Computed values

LiF(100), reaction LiH* → Li vacancy + LiH(g) at a top Li atom (originally bonded to 5 F), 1.18 nm² cell by ωB97M-V//r2SCAN+rVV10 (remark: not checked against measurements) => E_des of the etch product 3.57 eV
gas-phase dissociation GaMe3(AsH3) → GaMe3 + AsH3 by B2GP-PLYP-D3(BJ)//ωB97X-D3(BJ) (remark: not checked against measurements) => bond dissociation energy at 0 K 0.30 eV